Calculated properties

1. KSbTeO6 (P-31c), neutral O vacancy, O-rich: hybrid DFT (HSE06) defect formation energy 2.82 eV
2. LiCaMgSiN3 (C2/m): r2SCAN+rVV10 shear modulus μ 73 GPa, Young's modulus E 181 GPa
3. boron diselenide (P21), spin polarization neglected: r2SCAN+rVV10 D_calc 3.80 g/cm³, cohesive energy (E_coh) 4.06 eV/atom
4. PtZnSb (F-43m): DFT (r2SCAN) D_calc 10.69 g/cm³, energy relative to competing phases 55 meV atom⁻¹, cohesive energy (E_coh) 3.70 eV/atom, density of states at the Fermi level 0.33 per eV per atom